First-principles data

1. K2MgTe2 (Ibam): derived from HSE06, and from the study of doping limits (r2SCAN+rVV10, against HSE06's band edges) doping-limit window width 2.80 eV
2. InHg$_{2}$AgTe$_{4}$ (I$\bar{4}$2m, No. 121): derived from HSE06, and from the study of doping limits (r2SCAN+rVV10, against HSE06's band edges) doping-limit window width 0.45 eV